Simulation summary

HSE06 predicts that a Va(Ga)-F(O) pair in beta-Ga2O3 [C2/m, #12] has a (+1/0) level relative to the valence band maximum of 0.99 eV, a (+1/0) level's depth below the conduction band minimum of 3.20 eV, a (0/−1) level relative to the valence band maximum of 1.19 eV, a (0/−1) level's depth below the conduction band minimum of 2.99 eV, a (−1/−2) level relative to the valence band maximum of 2.08 eV and a (−1/−2) level's depth below the conduction band minimum of 2.10 eV.